DFT-PBEsol gives Sn4S3Se2Te3 (Cm) a mean density of states in a window of roughly ±0.4 eV centred on EF of 0.259 states/eV per atom.

TASK predicts that Ga on the Pt site in RhPtCu2 (P4/mmm) (1 in 8) has a mean density of states in a window of roughly ±0.4 eV centred on EF of 1.137 states/eV per atom.

MS1 gives a neutral N vacancy (next to 3 Mo and 3 Nb) in ZrNb2MoN4 (P3m1) (32-atom cell) a mean density of states in a window of roughly ±0.4 eV centred on EF of 0.408 states/eV per atom.

DFT-r2SCAN gives Pd on the Rh site (site 1 of 3) in Zr3MoRh2 (P-3m1) (1 in 12) a mean density of states in a window of roughly ±0.4 eV centred on EF of 0.554 states/eV per atom.

DFT-HSE06 predicts that Ba2AgPd3Zn4 (C222) has a mean density of states in a window of roughly ±0.4 eV centred on EF of 0.364 states/eV per atom.

DFT-HSE06 predicts that Co4Ag5Cu3 (P3m1) has a mean density of states in a window of roughly ±0.4 eV centred on EF of 0.301 states/eV per atom, a degree of spin polarisation around EF of -24.24 % and a maximum atom-resolved spin moment of 2.314 μB.

HSE03+SOC gives Ti on the Zr site (14-fold site) in MgZr6N (P-1) (1 in 18) a mean density of states in a window of roughly ±0.4 eV centred on EF of 0.745 states/eV per atom.

DFT-PBEsol gives Ir2SnPb7 (Cm) a mean density of states in a window of roughly ±0.4 eV centred on EF of 0.463 states/eV per atom and a ΔH_mix relative to IrSn4 (P4/nbm) and IrPb4 (P4/nbm) of 3.223 meV atom⁻¹.

BEEF-vdW gives VTl2F4 (I4/mmm) a mean density of states in a window of roughly ±0.4 eV centred on EF of 0.439 states/eV per atom, a degree of spin polarisation around EF of 74.29 % and a maximum atom-resolved spin moment of 2.495 μB.

HISS predicts that a neutral Ni vacancy (5-fold site) in HfNi2Si2 (P4/nmm) (40-atom cell) has a mean density of states in a window of roughly ±0.4 eV centred on EF of 0.328 states/eV per atom.

MS1 gives Ge on the W site in D019 WIr3 (P6_3/mmc) (1 in 6) a mean density of states in a window of roughly ±0.4 eV centred on EF of 0.476 states/eV per atom.

DFT-HSE06 gives Pt substituting for Au (site 2 of 3) in YPd4Au3 (Pmma) (1 in 12) a mean density of states in a window of roughly ±0.4 eV centred on EF of 0.257 states/eV per atom.

DFT-HSE06 gives Ti2Ge (P4/nmm) a mean density of states in a window of roughly ±0.4 eV centred on EF of 0.653 states/eV per atom.

DFT-r2SCAN predicts that Cu on the Ag site in Ag4Zn (C2/m) (1 in 24) has a mean density of states in a window of roughly ±0.4 eV centred on EF of 0.263 states/eV per atom.

DFT (LDA) predicts that a neutral Si vacancy in Sr5Si2Bi (I4/mcm) (32-atom cell) has a mean density of states in a window of roughly ±0.4 eV centred on EF of 0.465 states/eV per atom.

DFT-PBEsol predicts that Mn on the W site in WMo2Al (P4_2/mmc) (1 in 8) has a mean density of states in a window of roughly ±0.4 eV centred on EF of 0.462 states/eV per atom.

DFT-r2SCAN gives a neutral Ta-on-Hf antisite (next to 2 Se and 4 Te) in Hf2TaSe3Te3 (Cm) (27-atom cell) a mean density of states in a window of roughly ±0.4 eV centred on EF of 0.372 states/eV per atom.

r2SCAN+rVV10 gives Pt substituting for Ni in gamma′-Ni3Al (Pm-3m) (1 in 24) a mean density of states in a window of roughly ±0.4 eV centred on EF of 0.601 states/eV per atom, a degree of spin polarisation around EF of -50.73 %, a M_tot per cell of 7.316 μB and a maximum atom-resolved spin moment of 0.423 μB.

DFT (LDA) predicts that a neutral Y vacancy (site 2 of 2) in Y6Sb5Se (C2/m) (36-atom cell) has a mean density of states in a window of roughly ±0.4 eV centred on EF of 0.218 states/eV per atom.

OFR2 gives a neutral Sc vacancy in ScTi3As2 (I4mm) (30-atom cell) a mean density of states in a window of roughly ±0.4 eV centred on EF of 0.951 states/eV per atom.

DFT-HSE06 gives Al substituting for Au in TiAu4 (I4/m) (25% Al) (remark: doubtful: the average over energy may be far from the value at the Fermi level itself, and can even change the other way) a mean density of states in a window of roughly ±0.4 eV centred on EF of 0.351 states/eV per atom.

r2SCAN+SOC gives La5Ag3 (P4/mmm) a mean density of states in a window of roughly ±0.4 eV centred on EF of 1.163 states/eV per atom.

vdW-DF-cx predicts that the neutral Mg self-interstitial in Mg3La3Ir2Au (P31m) (27-atom cell) has a mean density of states in a window of roughly ±0.4 eV centred on EF of 0.624 states/eV per atom.

optB88-vdW predicts that Mg on the Ga site (site 1 of 3) in Ga3Al5N7As (Cm) (1 in 6) has a mean density of states in a window of roughly ±0.4 eV centred on EF of 0.026 states/eV per atom.

DFT-PBEsol gives Mg on the Pt site in A15 Nb3Pt (1 in 8) a mean density of states in a window of roughly ±0.4 eV centred on EF of 1.021 states/eV per atom.

DFT-PBEsol gives Rh3Al2Pt22 (Fmm2) (middle pair) a mean density of states in a window of roughly ±0.4 eV centred on EF of 1.149 states/eV per atom and a pair interaction energy (negative = attractive) of 0.053 eV.

DFT-HSE06 gives Sb on the Bi site in Zr4Bi3 (I-43d) (1 in 12) a mean density of states in a window of roughly ±0.4 eV centred on EF of 0.594 states/eV per atom.

optB88-vdW predicts that S on the Se site (site 7 of 8) in Ta2WMoSe8 (P1) (1 in 16) (remark: doubtful: the cells may differ in a second way, such as a distortion that only some of them made, so their differences needn't come from the stated change) has a mean density of states in a window of roughly ±0.4 eV centred on EF of 0.451 states/eV per atom.

rev-vdW-DF2 predicts that Hf on the Zr site in ZrPt2Se6 (P-3m1) (1 in 4) has a mean density of states in a window of roughly ±0.4 eV centred on EF of 0.201 states/eV per atom.

DFT-PBEsol predicts that Sr5Ge2Si (I4/mcm) (remark: doubtful: it relaxed to a cell whose proportions differ from the given one's by over 8%) has a mean density of states in a window of roughly ±0.4 eV centred on EF of 0.513 states/eV per atom.

EV93 predicts that a neutral N vacancy (site 1 of 2) in Hf3NbMo2N6 (R3) (48-atom cell) has a mean density of states in a window of roughly ±0.4 eV centred on EF of 0.322 states/eV per atom.

rVV10 gives N on the Se site (next to 1 Pt and 2 Sn) in VSn2PtSe8 (P2/m) (1 in 16) a mean density of states in a window of roughly ±0.4 eV centred on EF of 0.396 states/eV per atom, a degree of spin polarisation around EF of 33.42 %, a M_tot per cell of 1.451 μB and a maximum atom-resolved spin moment of 1.119 μB.